DFT results

- La2FeReN5 (space group P4/mmm): r²SCAN density 8.47 g/cm³, energy above competing phases 22 meV/atom, cohesive energy 5.81 eV/atom, states at Fermi level 0.17 per eV per atom
- IrTeBr (space group P3m1): r2SCAN+rVV10 density 8.64 g/cm³, energy above competing phases 40 meV/atom, cohesive energy 4.16 eV/atom
- UGd2O4Se (space group R-3m): r²SCAN density 8.83 g/cm³, energy above competing phases 5 meV/atom, cohesive energy 6.88 eV/atom
- HgIBr (space group Pca21): r2SCAN+D4 density 6.15 g/cm³
- NiCaGe (space group Pnma): GGA-PBE density 5.20 g/cm³, energy above competing phases 16 meV/atom, cohesive energy 4.00 eV/atom, states at Fermi level 0.68 per eV per atom
- OsSi4As3P (space group P1): r²SCAN density 5.60 g/cm³, cohesive energy 4.55 eV/atom
- Cu3CrI4Br2 (space group P1): r2SCAN+rVV10 density 5.52 g/cm³, energy above competing phases 82 meV/atom, cohesive energy 2.90 eV/atom
- Ni5LaAs3 (space group Cmcm): r²SCAN density 8.19 g/cm³, energy above competing phases -31 meV/atom, cohesive energy 4.61 eV/atom, states at Fermi level 0.71 per eV per atom
- Be5K2H12 (space group P1), spin polarisation off: r²SCAN density 1.15 g/cm³, cohesive energy 2.76 eV/atom
- Na2MoTcO6 (space group P21/c): r2SCAN+rVV10 density 5.05 g/cm³, energy above competing phases 40 meV/atom, cohesive energy 5.26 eV/atom, states at Fermi level 0.08 per eV per atom
- Al2MgLa (space group Cmcm): r²SCAN density 3.82 g/cm³, energy above competing phases 88 meV/atom, cohesive energy 3.52 eV/atom, states at Fermi level 0.63 per eV per atom
- Cr3CN (space group Cmcm): r²SCAN density 6.24 g/cm³, energy above competing phases 131 meV/atom, cohesive energy 4.79 eV/atom, states at Fermi level 0.30 per eV per atom
- Cs2NiFeO4 (space group C2): r2SCAN+U density 5.10 g/cm³, energy above competing phases 36 meV/atom
- SmNaO2 (space group Cccm): HSE density 5.78 g/cm³, energy above competing phases 25 meV/atom
- VCuF6 (space group P-1): r2SCAN+U density 3.85 g/cm³, energy above competing phases 15 meV/atom
- Al6Pt5Lu3 (space group Immm): r²SCAN density 11.50 g/cm³, cohesive energy 5.69 eV/atom, states at Fermi level 0.386 per eV per atom